Simulation summary

* Ga6NP3As2 in Pm: HSE06 hybrid DFT calculated bandgap 0.2 eV
* scandium tantalate (ScTaO4) in P21: r2SCAN meta-GGA cell parameter a 5.022 Å, b 5.069 Å, cell parameter along the c axis 5.233 Å, D_calc 7.328 g/cm^3, mean nearest-neighbour (NN) spacing 2.016 Å, ∠(a, c) of the conventional cell 99.50 deg
* Cu5Hg2Al in I4/mmm: MACE-MPA-0 (machine-learned potential) (remark: without LO-TO splitting) highest phonon wavenumber at q = 0 (without LO–TO splitting) 276 1/cm
* CsRbPdGe2 in P-6m2: DFT-LDA (remark: without LO-TO splitting) highest phonon wavenumber at q = 0 (without LO–TO splitting) 387 1/cm
* GaSeTe in P1: DFT (PBEsol) (remark: doubtful) electron effective mass m* 0.15 mₑ
* Hf2TaC2N in Imm2: MS-PBEl (remark: doubtful: it includes the strain energy of another functional's geometry) ΔEf -1.1 eV per atom
* Cd3Mg2Se4Te in Imm2: r2SCAN meta-GGA electron effective mass m* 0.15 mₑ
* Mo2WCo5Ni4 in Pmm2: r2SCAN meta-GGA (remark: doubtful: it includes the strain energy of another functional's geometry) ΔEf 0.1 eV per atom
* Fe4CoAs4 in I4/m: r2SCAN meta-GGA (remark: doubtful: a missing or small moment may come from starting with too little spin, or none) ΔEf 0.1 eV per atom
* beta-molybdenum digermanide, +3% uniaxial strain along [100], other dimensions held: DFT (PBEsol) density of states within about 0.2 eV of the Fermi energy 0.246 states/eV per atom, ⟨vF⟩ 3.821 10⁵ m/s, ΔE vs. the undeformed cell 12.84 meV per atom, axial stress under uniaxial loading (tensile positive) 9.122 GPa
* PbCu2GeO4 in I222: r2SCAN meta-GGA hole conductivity effective mass (directional harmonic mean) 1.142 mₑ
* Cd2Zr3O8 in C2/m, +1.5% biaxial strain in the (010) plane: r2SCAN meta-GGA electron effective mass m* 0.49 mₑ